First-principles data

compound; case; functional; remark; result
fluorinated (-111) face of monoclinic-phase HfO2 carrying 18.3 fluorine atoms per square nanometer; "O atom (bonded to C; one of 5 alike) of intact adsorbed dicobalt hexacarbonyl tert-butylacetylene, adsorbate coverage of 0.76 per nm²"; r2SCAN on r2SCAN+rVV10 geometries; "the surface is metastable, as it has a lower form; a bond of the surface opens"; "initial-state Bader charge of O (no core hole) -1.14 e; peak-to-peak variation of the initial-state oxygen 1s shift among like atoms 0.21 eV"
clean Cu(100); "O atom (in C6H5CoO; bonded to C, and to Cu of the surface) of the adsorbed product of the step CoCp(CO)2 → Co(C5H5)(CO)* + CO*, adsorbate coverage of 0.99 per nm²"; r2SCAN on r2SCAN+rVV10 geometries; the product may have lower forms; "initial-state Bader charge of O (no core hole) -1.18 e; Bader charge on O in the core-hole state, including the charge of the hole -0.77 e; extra electrons in the adsorbate's Bader volumes with the core hole relative to the ground state (overestimate of charge transfer) 0.80"
OH-terminated m-ZrO2(-111) (4.5 bridging OH nm⁻²); "surface O atom (bonded to Zr, and to Hf of the adsorbate; accepting an H bond from O; 0.4 Å above the adsorbate-free surface's top heavy atom) beside the adsorbed product of the step O-Hf(NEtMe)3* + H2O → O-Hf(NEtMe)2(OH)* + HNEtMe (earlier: Hf(NEtMe)4 binds at O-H and loses NEtMe as HNEtMe), adsorbate coverage of 0.75 per nm²"; r2SCAN on r2SCAN+rVV10 geometries; the product may have lower forms; "initial-state Bader charge of O (no core hole) -1.24 e; Bader charge on O in the core-hole state, including the charge of the hole -0.75 e"